Computed values

At the SevenNet-l3i5+D3(BJ) (machine-learned potential) level, O4 Sn3 Zn1 (space group I4mm, No. 107) (-1% uniaxial deformation along [001]) shows a strain energy Es of 0.150 meV atom⁻¹ and a σ (uniaxial, tension positive) of -0.282 GPa. According to PBEsol, wurtzite AlSb (space group P63mc) (-1% biaxial strain in the (11-20) plane) has a strain energy Es of 2.028 meV atom⁻¹ and a ⟨σ∥⟩ (tension positive) of -1.083 GPa. At the CHGNet 0.3.0 (machine-learned potential) level, Cd4 O4 P1 Y1 (space group P4/mmm, No. 123) (biaxially strained by +2.4% in the (001) plane) shows a strain energy Es of 10.53 meV atom⁻¹ and a ⟨σ∥⟩ (tension positive) of 4.071 GPa. According to PET-OMat-S (machine-learned potential), Cd2 Se1 Te2 Zn1 (space group Imm2, No. 44) (shear strain of +2.25% between the [010] and [001] directions) has a strain energy Es of 1.059 meV atom⁻¹ and a shear stress τ of 0.479 GPa. At the PBE level, Co3 Fe4 Ni1 (space group Cmmm, No. 65) (uniaxially strained by +1.5% along [010], zero transverse strain) (remark: doubtful) shows a strain energy Es of 1.574 meV atom⁻¹. At the MACE-MPA-0 (machine-learned potential) level, La1 Lu1 O6 Y2 (space group Cm, No. 8) (biaxially strained by +1.5% in the (100) plane) shows a strain energy Es of 5.150 meV atom⁻¹ and a ⟨σ∥⟩ (tension positive) of 3.696 GPa. At the PBEsol level, Pd3 Rb2 Se4 (space group Fddd, No. 70) (biaxially strained by +0.75% in the (001) plane) shows a strain energy Es of 0.534 meV atom⁻¹ and a ⟨σ∥⟩ (tension positive) of 0.450 GPa. According to r2SCAN, Hf6 O1 (space group P-31c, No. 163) (biaxially strained by +2% in the (0001) plane) (remark: doubtful) has a strain energy Es of 13.17 meV atom⁻¹. According to PBE+D3(BJ), beta-Nb3Br8 (biaxially strained by -1% in the (0001) plane) has a strain energy Es of 2.176 meV atom⁻¹ and a ⟨σ∥⟩ (tension positive) of -1.300 GPa. At the MACE-MPA-0 (machine-learned potential) level, WMoO6 (space group P4cc) (-1.6% biaxial strain in the (001) plane) shows a strain energy Es of 3.651 meV atom⁻¹ and a ⟨σ∥⟩ (tension positive) of -2.619 GPa. At the MACE-MPA-0+D3(BJ) (machine-learned potential) level, HfZr3O8 (space group P1) (-3% uniaxial strain along [001]) shows a strain energy Es of 5.381 meV atom⁻¹ and a σ (uniaxial, tension positive) of -4.736 GPa. At the CHGNet 0.3.0 (machine-learned potential) level, Ga1 In2 N4 Sc1 (space group I-4, No. 82) (biaxially strained by +1.6% in the (100) plane) shows a strain energy Es of 1.474 meV atom⁻¹ and a ⟨σ∥⟩ (tension positive) of 1.028 GPa.